Computed values

amorphous InGaZnO₄ cooled from the melt at 270 K/ps, In atom (with a share of the trapped electrons; neighbours O at 2.10, 2.19 and 2.23 Å; nearest metal Zn at 2.65 Å; 2.6 Å from the defect) at interstitial H (charge -1; as a hydroxyl; nearest metals Ga at 2.4 Å, In at 2.6 Å, In at 2.6 Å, Zn at 3.0 Å and Ga at 3.2 Å) by LAK on r2SCAN geometries (remark: such values missed their lab check, which had only other elements; a learned potential made the glass; it may ionize in a larger cell; metals trap two of the electrons, and in HSE06 such forms are almost never as stable as charge +1; includes a lasting rearrangement of the glass) => C_Q (e²qQ/h) of ¹¹⁵In 289 MHz, asymmetry parameter of the nuclear quadrupole interaction 0.73